α-quartz SiO2, Li_i-Mg_Si, charge 0, spin 1/2, about C1 symmetry, nucleus: O with 1 Si at 1.67 Å and 1 Mg at 1.99 Å, with the most spin by DFT-HSE06 → ¹⁷O principal hyperfine coupling constant (smallest in magnitude) 87.8 MHz, intermediate-magnitude principal value of the ¹⁷O hyperfine tensor 89.0 MHz, ¹⁷O HFC principal value A_ii (greatest in magnitude) -307 MHz, core contribution to the ¹⁷O Fermi contact term 109 MHz
elementary step MoF5* → MoF4* + F* on NH-covered Mo(110) with 10.7 preadsorbed NH per nm², slab cell with a surface area of 1.12 nm² by rev-vdW-DF2 (remark: the barrier may be too high, as the path starts above the reactants' lowest state; the saddle has no imaginary mode on a rigid slab; the layer rearranges into a higher form than its reference, and a lower one may exist) → breaking Mo-F bond distance at the TS 3.01 Å, transition-state net Bader charge of the adsorbate -1.47 e, zero-point energy contribution to the forward activation barrier -0.01 eV
amorphous Ga-Zn-O with Ga:Zn = 1:2, O atom (neighbours Ga at 1.86 Å (which has 4 O), Ga at 1.88 Å (5 O), Zn at 1.96 Å (4 O)), pristine structure from quench run 5, 1 eV line broadening, absolute energy scale set by the measured peak of ZnO by r²SCAN with half a core hole (remark: such values missed their lab check; a learned potential made the glass) → O K-edge absorption onset at a cross section of 0.25 Mb 532.64 eV, center of mass of the O K-edge XAS spectrum between 528 and 548 eV 539.29 eV, 1st peak energy in O K-XANES (of 2 peaks) 535.0 eV, energy position of oxygen K-edge XANES peak 2 of 2 536.6 eV
(111) surface of TiN with a full oxygen overlayer where the next nitrogen layer would lie and hydrogen on every third oxygen atom, C atom (in C12H35HfN4; bonded to 2 H, N and C; one of 4 alike) of reacted Hf(NEtMe)4 (turned into C12H35HfN4 (with H3 from the slab, on O)), coverage 0.62 × 10¹⁴ cm⁻² by PBEsol ΔSCF on r²SCAN+rVV10 geometries (remark: not checked against measurements; an idealized termination; other products may be lower; the hole is probably overscreened in this small cell) → core-level C 1s binding-energy shift (relative to C bonded to 2 H, N and C in gaseous Hf(NEtMe)4, after adding the adsorbate-free surface's work function) -0.09 eV
a single Ti adatom on Cu(100) under 1.5% of biaxial tension by r²SCAN+rVV10 → place-exchange energy with a surface atom -0.543 eV
wurtzite GaN [P63mc], Pt_Ga defect, q = -1, S = 2/2, without phonon–carrier scattering, n_def = 1×10²⁰ cm⁻³ by PBEsol (partly with r²SCAN force constants) + T-matrix and Boltzmann transport (remark: the same calculation in r2SCAN missed its lab check on dopants that give free carriers; the defect's scattering is probably a little low; leaves out scattering by the defect's spin or reorientation) → in-plane (⊥ c) lattice thermal conductivity at room temperature 59.1 W/m-K, lattice thermal conductivity along the c axis at room temperature 60.2 W/m-K
zero-bias MIM junction of FE Hf0.5Zr0.5O2(001) (Pca2_1) with Au(110) on both sides, film thickness 8 cation planes, chemically ordered alloy, face-centered cubic gold strained in-plane to match the film, atomically sharp interfaces, single-domain state, P measured from cubic fluorite by HSE06 band edges on the r²SCAN+rVV10 line-up (remark: this method missed its lab check; the electrode is strained by up to 6.0%; an electrode reconstructed) → n-type SBH (polarization away from the interface) 3.43 eV, Schottky barrier for electrons Φ_Bn (P toward the contact) 3.52 eV, depth of the valence-band maximum below the electrode Fermi level (P away from the interface) 2.40 eV, depth of the valence-band maximum below the electrode Fermi level (P toward the interface) 2.31 eV
(10-10) face of beta-Si3N4 carrying 4.5 NH2 and 4.5 NH groups per square nanometer, etch step (*N)2SiF2 + HF(g) → (*N)SiF3 + *NH (HF breaking the Si-N back bond; once the site has reacted with 1 HF), A_cell = 1.32 nm² by HSE06-D3(BJ)//r²SCAN+rVV10 with a ωB97M-V cluster correction (remark: not checked against measurements) → initial-state adsorption energy E_ad (negative for binding) -0.82 eV, product energy minus the sum of the isolated reactant energies -1.03 eV
ordered Ga0.5Al0.5Sb [P-4m2], Gd_Al defect, alloy with ordered site occupancies by DFT-HSE06 → shortest Gd–Sb bond length, q = 0 2.93 Å, distance of the Gd atom from the lattice site, charge 0 2.25 Å
Si(110) surface with each topmost Si atom bonded to one H atom, etch step H2O2(g) → H2O (near the surface, with no covalent bond to it) + O (on the site's own Si and its neighbour Si), with the surface's Si-Si parted (the first reaction of H2O2 near the Si-Si back bond of (*Si)(*SiH)SiF2; once the site has reacted with 1 HF), A_cell = 1.25 nm² by r²SCAN+rVV10 (remark: its k-points omit Γ, so the gap may be too wide) → E_HOMO (slab, before reaction, vs. vacuum) -5.50 eV, slab LUMO energy vs. vacuum before the reaction step -3.45 eV
hexagonal La2O3, H_i-Sr_La, charge -1, spin 1/2, about Cs symmetry, nucleus: La with 7 O at 2.32 to 2.77 Å, 4.78 Å from the atom with the most spin, mean of 2 alike by DFT-HSE06 (remark: this charge is never the stable one; the isotropic part lacks core polarization) → isotropic HFCC for lanthanum-139 24.3 MHz, anisotropic HF constant b of ¹³⁹La (defined by A∥ = a + 2b) 3.75 MHz
reactant complex of the gas-phase abstraction Al(CH3CH(CH3)O)(CH3)2 + CF3 → Al(CH3CH(CH2)O)(CH3)2 + CHF3, S = 1/2 by ωB97X-D3(BJ) → entropy relative to the separated reactants at 298 K and 1 bar -165.3 J/(mol K), Al–C distance for the extra bond between the two reactants 2.62 Å, Mayer bond order for the additional inter-reactant Al-C bond 0.17, net Hirshfeld charge on the first reactant moiety -0.15 e, excess of spin-up over spin-down electrons on the first reactant's atoms 0.15
m-HfO2, Zr_Hf-W_Hf, charge +1, spin 1/2, about C1 symmetry, nucleus: O with 1 W at 1.95 Å and 2 Hf at 2.12 to 2.21 Å, 1.95 Å from the atom with the most spin by PBEsol on HSE06 geometries → ¹⁷O A_iso 1.41 MHz, anisotropic ¹⁷O hyperfine coupling constant b (A∥ = a + 2b) -5.42 MHz, nuclear quadrupole coupling constant of ¹⁷O -2.42 MHz, spin density integrated over the atom's Voronoi cell 0.039 electrons
Nb((CH3)3CN)(N(CH3)2)3 + Si2H6 → Nb(SiH3NC(CH3)3)(N(CH3)2)3(SiH3) addition channel in the gas phase by PBE0-D3(BJ)//ωB97X-D3(BJ) (remark: not checked against measurements) → singlet TS enthalpy relative to isolated reactants (T = 298 K) 68.4 kJ mol⁻¹
InP [F-43m], undissociated screw dislocation with interstitial Cu at its core,, Burgers vector 1/2⟨110⟩, line along ⟨110⟩, core structure: glide set, reconstructed with a double period, one defect per 16.7 Å of line by HSE06 on r²SCAN geometries (remark: the same calculation in r2SCAN missed its lab check in Si; the core shifts or is rebuilt, so it depends on the defects' spacing) → binding energy to the dislocation in charge state +1 (positive = attractive) 0.87 eV
Os [P63/mmc], under uniaxial tension along [2-1-10], all other stress components relaxed by DFT-r2SCAN → relative change in volume ΔV/V_0 under 1% tensile strain 0.6 %, relative change in volume ΔV/V_0 under 2.5% tensile strain 1.4 %, relative change in volume ΔV/V_0 under 5% tensile strain 2.7 %, relative change in volume ΔV/V_0 under 7.5% tensile strain 3.9 %, relative change in volume ΔV/V_0 under 10% tensile strain 5.0 %, relative change in volume ΔV/V_0 under 12.5% tensile strain 5.8 %
hydroxylated m-ZrO2(001) slab with 7.5 bridge-bonded OH per nm² of surface, adsorbed product of the step O-Hf(NEtMe)3* + H2O → O-Hf(NEtMe)2(OH)* + HNEtMe (earlier: Hf(NEtMe)4 binds at O-H and loses NEtMe as HNEtMe), coverage 0.93 × 10¹⁴ cm⁻² by r²SCAN on r²SCAN+rVV10 geometries (remark: the product may have lower forms) → ΔE_vac relative to the adsorbate-free surface -0.32 eV
non-crystalline InGaZnO4 carrying 6.9 OH per nm² of surface, surface Ga atom (bonded to 3 O, and to N of the adsorbate; 0.9 Å below the adsorbate-free surface's top heavy atom) beside reacted Hf(NEtMe)4 (turned into C12H33HfN4 (with H from the slab, on Ga and O)), coverage 0.43 × 10¹⁴ cm⁻² by PBEsol ΔSCF on r²SCAN+rVV10 geometries (remark: its lab check passed, but had no case like this; one small patch, and a learned potential made the glass; the surface is metastable, as it has a lower form; other products may be lower) → Ga 2p3/2 chemical shift referenced to the substrate's own Ga 2p3/2 line 0.20 eV
zinc-blende GaAs, Si_As-Ga_As, minimum-energy configuration at every charge state by DD-r²SCAN (remark: the spin is unsure) → relaxation volume in charge state 0 5.2 Å^3, min. slope of formation energy vs. (001) biaxial tensile strain across orientational variants of the defect, charge 0 -70 meV/%, largest (most positive or least negative) strain derivative of the formation energy among defect orientations, (001) biaxial tension, q = 0 26 meV/%, strain sensitivity of the defect formation energy under [110] uniaxial tensile stress, signed minimum over orientations (q = 0) -71 meV/%, maximum ∂E_form/∂ε over orientations, uniaxial tension along [110] with lateral relaxation, charge state 0 46 meV/%
Pr-doped m-ZrO2 (P21/c), 12.5 cat% Pr, with 3.12% compensating O vacancies, stress-free, Zr28Pr4O62 SQS supercell, one configuration by r²SCAN+rVV10 → CN_eff(Pr) 6.7, mean bond length around Pr 2.372 Å, CN_eff(Zr) 6.5, mean bond length around Zr 2.138 Å, CN_eff(O) 3.3, mean bond length around O 2.153 Å
diffusion of the pair of substitutional B and a vacancy on Si sites along the coincidence interface of tetragonal WSi2(110) with Ti-terminated TiN(111), 4:9 heterointerface supercell, azimuthal angle 0.2°, misfit strain of 1.2% and 0.4% accommodated in TiN by DFT-PBEsol (remark: the same calculation in r2SCAN missed its lab check; an idealized interface) → migration activation energy E_a,m parallel to [-111] 2.47 eV, migration activation energy in-plane, at right angles to [-111] 2.47 eV, lowest activation energy for migration along the boundary minus that in the bulk 1.78 eV, migration barrier in the easiest direction minus the bulk's, plus the segregation energy 0.62 eV
atomic N adsorbed on Ru(0001) precovered with 0.6 cymene per nm², 1.59 nm² cell, cymene: p-cymene by r²SCAN+rVV10//rev-vdW-DF2 (remark: the same calculation in rev-vdW-DF2 missed its lab check on clean surfaces) → energy of formation from NH3(g) and H2(g) -0.42 eV
polar orthorhombic HfO2 (space group 29) with a cation-site Ti fraction of 12.5%, (111) layer under equibiaxial strain of -2%, one Hf28Ti4O64 special quasi-random cell, domain-wall-free switching with interchange of spacer and polar sublayers by r²SCAN+rVV10 (remark: this method missed its lab check; real films switch at far lower fields) → intrinsic coercive field from the maximum slope of the switching path, forward 10.9 MV/cm, backward intrinsic coercive field (maximum-slope estimate from the switching path) 11.4 MV/cm
amorphous multicomponent oxide with In, Ga and Zn cations in a mole ratio of 3:2:1, O atom (bonded to 1 In, 2 Ga and 1 Zn at 1.98 to 2.15 Å), undefected host, quenched structure no. 6 by HSE06 on r²SCAN geometries (remark: such values missed their lab check; a learned potential made the glass) → ¹⁷O quadrupolar coupling constant C_Q 2.25 MHz
gaseous TiCpH, name: (cyclopentadienyl)hydridotitanium by G0W0@ωB97X-D3(BJ)//ωB97X-D3(BJ) (remark: not checked against measurements) → E_B of occupied level 1 (numbered from the HOMO, degenerate levels grouped) 6.8 eV, E_B of occupied level 2 (numbered from the HOMO, degenerate levels grouped) 7.7 eV, E_B of occupied level 3 (numbered from the HOMO, degenerate levels grouped) 9.2 eV, E_B of occupied level 4 (numbered from the HOMO, degenerate levels grouped) 9.3 eV, E_B of occupied level 5 (numbered from the HOMO, degenerate levels grouped) 9.4 eV, E_B of occupied level 6 (numbered from the HOMO, degenerate levels grouped) 13.5 eV
amorphous multicomponent oxide with In, Ga and Zn cations in a mole ratio of 10:1:1, In atom (bonded to 5 O; to 6 O without the defect; 2.32 Å from the defect) at an O vacancy holding two H (charge +2; as one H on metal and a hydroxyl; the missing O was bonded to 2 In and 1 Ga; nearest metals Ga at 1.8 Å, In at 2.0 Å, In at 2.3 Å, In at 3.2 Å and In at 3.5 Å) by HSE06 on r²SCAN geometries (remark: such values missed their lab check, which had only other elements; a learned potential made the glass) → C_Q (e²qQ/h) of ¹¹⁵In -278 MHz
tin-doped BAs (F-43m) with a dopant concentration of 5.7×10²⁰ atoms/cm³ (1.56% of the boron replaced), periodic charge-neutral doping, pristine r2SCAN lattice constants, SOC not included by HSE06 on r²SCAN geometries (remark: this method missed its lab check) → m*_opt (undoped host, rigid bands, same electron concentration) 0.325 m_e, unscreened free-carrier plasma energy from rigid filling of the undoped host's conduction bands to the same electron concentration 1.56 eV
WO3 in non-crystalline form, reaction W-O + H2 → W-H + H-O of one molecule with one W-O bond, representative scissile bond of 1.83 Å, attacked W center 6-fold coordinated by O, departing O 2-fold by W with a bond angle of 112° by r²SCAN+rVV10 (remark: not checked against measurements; a learned potential made the glass; its cells are open ones, with large voids; the search is unsure in glasses with a metal) → energy of the pre-reaction complex relative to the gas-phase molecule and the bare glass -0.09 eV
(2×1)-reconstructed Si0.5Ge0.5(100) surface with each dimer atom terminated by one fluorine atom, etch step (*Ge)(*GeF)(*Si)SiF + H(g) → (*GeF)(*Si)SiHF + *Ge• (H• breaking the Si-Ge back bond, from the Si side), at a site with one Si that starts bonded to F at 1.59, Si at 2.35, Ge at 2.39 and Ge at 2.47 Å, whose 2.39 Å bond breaks, 1.22 nm² cell by r²SCAN+rVV10 (remark: one random arrangement of the alloy) → length of the new silicon–hydrogen bond in the reaction product 1.48 Å
amorphous In-Zn-O with In:Zn = 1:2, H atom (neighbours Zn at 1.78 Å (which has 3 O), In at 1.86 Å (3 O); nearest O at 2.53 and 2.60 Å) at an O vacancy with two H 4.1 and 4.2 Å away (charge 0; as two H on metals; the missing O was bonded to 4 In; the metals nearest to the vacant site are In at 2.3 Å, In at 2.6 Å, In at 2.6 Å, In at 2.8 Å and Zn at 3.0 Å) by HSE06 on r²SCAN geometries (remark: such values missed their lab check, which had only other elements; a learned potential made the glass) → electric quadrupole coupling constant C_Q of the ²H nucleus 0.045 MHz, electric-field-gradient (EFG) asymmetry η 0.79
F-43m phase of BP with Ge-for-P substitution at 6.25% of the P positions (doping level 2.7×10²¹ cm⁻³), periodic charge-neutral doping, pristine r2SCAN lattice constants, SOC not included by TASK on r²SCAN geometries (remark: the same calculation in HSE06 missed its lab check) → computed doping-induced band gap change between the host-like band edges -0.167 eV
gaseous AlMe2(vinyl), name: dimethyl(vinyl)aluminium by binary-encounter-Bethe (BEB) theory on G0W0 levels//ωB97X-D3(BJ) (remark: this method missed its lab check) → maximum total EI cross section 15.2 Å²